Computed values

## low-density amorphous structure of InGaZnO₄ at 5.24 grams per cubic centimetre, Ga atom (neighbours O at 1.89, 1.92 and 2.02 Å; H at 1.53 Å; nearest metal In at 3.04 Å; 1.53 Å from the defect) at interstitial H (charge -1; as H on metal; nearest metals Ga at 1.5 Å, Ga at 2.8 Å, Zn at 3.0 Å, Ga at 3.1 Å and Zn at 3.7 Å)
LAK ΔSCF on r2SCAN geometries results
remark: not checked against measurements; a learned potential made the glass; usually not the lowest form at this charge; without the cell's charged background, about 0.2 eV higher per unit of positive charge
Ga 2p XPS binding energy shift vs. the mean over Ga atoms in the defect-free film: 0.18 eV